Calculated properties

Calculations on an O atom (bonded to 2 In, 1 Ga and 1 Zn; 2.59 Å from the defect) at an O vacancy holding one H (charge +1; as H on metal; the missing O was bonded to 2 Ga and 1 Zn; nearest metals Zn at 2.0 Å, Ga at 2.5 Å, Ga at 3.3 Å, In at 3.6 Å and In at 3.7 Å) in low-density a-InGaZnO4 (ρ = 4.75 g/cm³) with LAK on r2SCAN geometries (remark: such values missed their lab check; a learned potential made the glass; includes a lasting rearrangement of the glass) yield a quadrupole coupling C_Q of ¹⁷O of 3.97 MHz.